Calculations on a neutral vacancy on the B sublattice (site 2 of 4) in AlB4P5 (Cm, No. 8) (30-atom supercell, referenced to the pure elements) with PBE yield a ΔEf of 2.85 eV.